PBEsol ΔSCF on r2SCAN geometries predicts that a Sc substitutional on Ti in anatase TiO$_{2}$ (charge -1, atom: Ti with 6 O at 1.91 to 2.01 Å, 3.1 Å from the defect) (remark: such values missed their lab check, which had only other elements) has a core-level Ti 2p binding-energy shift (relative to the perfect crystal) of -0.12 eV.